Computed values

Task: estimate the r2SCAN meta-GGA result for a Pt6P(001) slab (space group #123).
Answer: surface energy 1.15 J/m2

Q: What does r2SCAN meta-GGA give for Ba2IrGa (space group #62)?
A: The energy of formation is -0.47 eV/atom.

In the lab, Mo2N (phase not stated) shows a band gap of 0 eV (a metal, no gap).
Q: What does r2SCAN meta-GGA give for tetragonal Mo2N?
A: The computed band gap is 0.00 eV.

Q: What does r2SCAN meta-GGA give for Li2SrO2 (space group P-3m1)?
A: The energy of formation is -2.33 eV/atom.

Task: estimate the r2SCAN meta-GGA result for a Lu2CuAgPb2(01-12) slab (space group #156).
Answer: adsorption energy of whole CH4 in r2SCAN -0.22 eV

Task: estimate the r2SCAN+rVV10 result for K3Al2As3 (space group F-43m).
Answer: energy of formation -0.41 eV/atom

Q: What does r2SCAN meta-GGA give for Gd2Ru2Al (space group #64)?
A: The density is 8.87 g/cm³, the energy above competing phases is 9 meV/atom, the cohesive energy is 5.30 eV/atom and the states at Fermi level is 0.58 per eV per atom.

Q: What does r2SCAN meta-GGA give for a Ra2Ba2Pd11Cd2(0001) slab (space group #166)?
A: The work function is 1.70 eV.